Computed values

Calculations on W replacing Cd (W$_{Cd}$) in wurtz-stannite Cu$_{2}$CdSiS$_{4}$ (1 in 4) with hybrid DFT (HSE06) yield a lattice constant a of 7.546 Å, a lattice constant b of 6.551 Å, a lattice constant c of 6.211 Å, a mean distance from the doped site to its 4 nearest neighbours of 2.388 Å and a change in volume per atom of -1.545 %.
With DFT-PBEsol, we obtain for a neutral Ta vacancy in Ta2Nb3Ru5 (space group P2/m) (30-atom cell) a density of states within about 0.4 eV of the Fermi level of 0.739 states/eV per atom.